Computed values

Task: estimate the r2SCAN+D3(BJ)+SOC result for orthorhombic Al3As5B2 [Imm2] (remark: doubtful: it includes the strain energy of another functional's geometry).
Answer: formation energy -0.24 eV per atom

Task: estimate the PBEsol+D3 result for monoclinic Au3C6CsK2 [C2/m] (remark: doubtful: it includes the strain energy of another functional's geometry).
Answer: formation energy 0.39 eV per atom